Computed values

At the PBE level, hexagonal close-packed lutetium (-0.75% uniaxial strain along [0001]) shows a mean transverse strain of 0.127 %.
According to PBE, ordered Hf0.75Zr0.25C (space group #166) (-2.25% uniaxial strain along [0001]) has a mean transverse strain of 0.500 %.
At the LDA level, Zr3O (space group #155) (-2% uniaxial strain along [11-20]) shows a mean transverse strain of 0.702 %.
At the PBEsol level, LaNi4Cu (space group #187) (+1.5% uniaxial strain along [0001]) shows a mean transverse strain of -0.452 %.
According to r²SCAN, ordered In0.5Al0.5Sb (space group #156) (-1% uniaxial strain along [11-20]) has a mean transverse strain of 0.244 %.
At the PBEsol level, HfZrO4 (space group I41/a) (+1.2% uniaxial strain along [001]) shows a mean transverse strain of -0.127 %.
According to r²SCAN, ilmenite-type manganese metagermanate (-2.4% uniaxial strain along [0001]) has a mean transverse strain of 0.560 %.
At the PBE level, ZrSn3S8 (space group R-3m) (+1.6% uniaxial strain along [0001]) shows a mean transverse strain of -0.279 %.
According to PBE, B5AlN6 (space group #146) (-1% uniaxial strain along [0001]) has a mean transverse strain of 0.133 %.
At the PBEsol level, tantalum dioxyfluoride (TaO2F) (space group #123) (+1.5% uniaxial strain along [110]) shows a mean transverse strain of -0.519 %.
At the PBE level, h-magnesium oxide (+0.75% uniaxial strain along [0001]) shows a mean transverse strain of -0.188 %.
At the PBEsol level, WMo2N3 (space group P-3m1) (-2% uniaxial strain along [1-100]) shows a mean transverse strain of 0.497 %.
According to PBEsol, alpha-gallium(III) oxide (space group #167) (+1% uniaxial strain along [0001]) has a mean transverse strain of -0.230 %.
According to PBE, TaNb2Ru9 (space group #123) (-1.6% uniaxial strain along [110]) has a mean transverse strain of 0.453 %.
At the PBEsol level, Al3NO3 (space group #166) (+1% uniaxial strain along [0001]) shows a mean transverse strain of -0.166 %.
At the PBE level, niobium phosphide (NbP) (space group #109) (+1.5% uniaxial strain along [001]) shows a mean transverse strain of -0.368 %.
At the PBEsol level, ordered Mg0.5Zn0.5O (space group #156) (-1% uniaxial strain along [0001]) shows a mean transverse strain of 0.322 %.
According to r2SCAN+rVV10, NbWSe4 (space group #187) (-3% uniaxial strain along [1-100]) has a mean transverse strain of 0.687 %.
At the PBEsol level, ordered Sn0.1Si0.4Ge0.5 (space group #119) (+1% uniaxial strain along [001]) shows a mean transverse strain of -0.274 %.
At the PBEsol level, ordered SrHf0.5Ti0.5O3 (space group #83) (-1% uniaxial strain along [001]) shows a mean transverse strain of 0.291 %.
At the PBEsol level, ordered In0.5Al0.5N (space group #156) (+1% uniaxial strain along [0001]) shows a mean transverse strain of -0.249 %.
At the PBEsol level, ordered Hf0.25Zr0.5Ti0.25O2 (space group #82) (+3% uniaxial strain along [001]) shows a mean transverse strain of -0.465 %.
According to PBEsol, CrHf4NbN6 (space group #164) (+2.4% uniaxial strain along [0001]) has a mean transverse strain of -0.764 %.
At the PBEsol level, GaIn5N6 (space group #156) (-2.4% uniaxial strain along [0001]) shows a mean transverse strain of 0.710 %.
According to PBEsol, LiMg2 (space group #164) (+1.5% uniaxial strain along [11-20]) has a mean transverse strain of -0.535 %.
At the PBE level, Mg3CdZn2O6 (space group #156) (-1% uniaxial strain along [11-20]) shows a mean transverse strain of 0.337 %.
According to PBEsol, Nb7Co6 (space group #166) (-1% uniaxial strain along [0001]) has a mean transverse strain of 0.307 %.
According to LDA, SnSi2Ge3 (space group #156) (+0.5% uniaxial strain along [0001]) has a mean transverse strain of -0.091 %.
At the PBEsol level, ordered Cd0.2Zn0.8S (space group #160) (+0.75% uniaxial strain along [0001]) shows a mean transverse strain of -0.205 %.
At the PBEsol level, cadmoselite (cadmium selenide) (-1% uniaxial strain along [0001]) shows a mean transverse strain of 0.324 %.
According to PBEsol, paraelectric lithium tantalate (-2% uniaxial strain along [0001]) has a mean transverse strain of 0.587 %.
According to PBE, VNbCB (space group #160) (+2% uniaxial strain along [0001]) has a mean transverse strain of -0.530 %.